Simulation summary

HSE06 on r²SCAN geometries run on amorphous oxide with a metal composition of In:Ga:Zn = 2:1:2, O atom (bonded to 1 In and 2 Zn at 1.89 to 2.08 Å), sample 1, generated by quenching, no defect introduced (remark: such values missed their lab check; a learned potential made the glass) finished: C_Q(¹⁷O) = 4.80 MHz
HSE06 on r²SCAN geometries run on amorphous InGaZnO4 of low density (4.75 g/cm³), O atom (bonded to 1 Ga and 2 Zn; 3.63 Å from the defect) at an O vacancy (charge +2; the missing O was bonded to 2 In and 1 Zn; nearest metals In at 2.5 Å, Zn at 2.6 Å, In at 2.7 Å, Ga at 3.3 Å and Ga at 3.6 Å) (remark: such values missed their lab check; a learned potential made the glass; the structure isn't a minimum in HSE06; includes a lasting rearrangement of the glass) finished: C_Q(¹⁷O) = 3.72 MHz